According to r²SCAN shifted to the HSE06 gap, SrPb2UO8 in Cmmm has a refractive index at 589 nm (along a) of 2.23, a refractive index at 589 nm (along b) of 2.40 and a refractive index at 589 nm (along c) of 2.43.
According to r²SCAN+rVV10 shifted to the HSE06 gap, monoclinic SnSmCsS$_{3}$ in P2$_{1}$/m has a refractive index at 589 nm (at 5° from a) of 2.41, a refractive index at 589 nm (nearly perpendicular to the ab plane) of 2.39 and a refractive index at 589 nm (along b) of 3.06.
At the r²SCAN+U shifted to the HSE06 gap level, orthorhombic Pt$_{2}$NiCuO$_{6}$ in Cmmm shows a refractive index at 589 nm (along a) of 2.70, a refractive index at 589 nm (along b) of 2.88 and a refractive index at 589 nm (along c) of 2.85.
According to r²SCAN+rVV10 shifted to the HSE06 gap, monoclinic OsAuBr$_{6}$ in C2/m has a refractive index at 589 nm (at 26° from b) of 2.07, a refractive index at 589 nm (at 59° from c) of 2.44 and a refractive index at 589 nm (at 30° from a) of 3.44.
According to r²SCAN shifted to the HSE06 gap, tetragonal Zn$_{3}$P$_{2}$S$_{8}$ in P-4n2 has a refractive index at 589 nm (across c) of 2.41 and a refractive index at 589 nm (along c) of 2.37.
At the r²SCAN+rVV10 shifted to the HSE06 gap level, tetragonal BiSbOS$_{2}$ in P4/nmm shows a refractive index at 589 nm (across c) of 2.57 and a refractive index at 589 nm (along c) of 3.46.
At the r²SCAN+rVV10 shifted to the HSE06 gap level, LaHBr2 in P63/mmc shows a refractive index at 589 nm (across c) of 2.12 and a refractive index at 589 nm (along c) of 2.03.
According to r²SCAN+rVV10 shifted to the HSE06 gap, tetragonal BiCa$_{2}$Ba$_{2}$SbO in I4mm has a refractive index at 589 nm (across c) of 3.17 and a refractive index at 589 nm (along c) of 3.29.
At the r²SCAN+U shifted to the HSE06 gap level, tetragonal Fe$_{8}$CoZn$_{3}$O$_{16}$ in P-4m2 shows a refractive index at 589 nm (across c) of 2.28 and a refractive index at 589 nm (along c) of 2.30.
At the r²SCAN+rVV10 shifted to the HSE06 gap level, InPS4 in P-42c shows a refractive index at 589 nm (across c) of 2.33 and a refractive index at 589 nm (along c) of 2.19. In the lab, InPS4 (I-4) shows a refractive index of 2.3495 (at 643.8 nm, in the basal plane) and a refractive index of 2.475 (at 546 nm, along c).
According to r²SCAN shifted to the HSE06 gap, MgTa2S4 in Imm2 has a refractive index at 589 nm (along a) of 5.57, a refractive index at 589 nm (along b) of 3.34 and a refractive index at 589 nm (along c) of 4.65.
At the r²SCAN shifted to the HSE06 gap + spin-orbit coupling level, Pb3I4Br2 in R-3m shows a refractive index at 589 nm (across c) of 2.85 and a refractive index at 589 nm (along c) of 2.65.
At the r²SCAN shifted to the HSE06 gap level, tetragonal Yb$_{2}$Ba$_{3}$O$_{5}$Cl$_{2}$ in I4/mmm shows a refractive index at 589 nm (across c) of 1.78 and a refractive index at 589 nm (along c) of 1.77.
According to r²SCAN shifted to the HSE06 gap, orthorhombic IrAgF$_{7}$ in Pnma has a refractive index at 589 nm (along a) of 6.08, a refractive index at 589 nm (along b) of 1.70 and a refractive index at 589 nm (along c) of 1.17.
At the r²SCAN+rVV10 shifted to the HSE06 gap level, rhombohedral Y$_{3}$ErTl$_{4}$S$_{8}$ in R-3m shows a refractive index at 589 nm (across c) of 2.70 and a refractive index at 589 nm (along c) of 2.81.
At the r²SCAN shifted to the HSE06 gap level, tetragonal Cd$_{3}$GeO$_{5}$ in P4/nmm shows a refractive index at 589 nm (across c) of 2.11 and a refractive index at 589 nm (along c) of 2.12.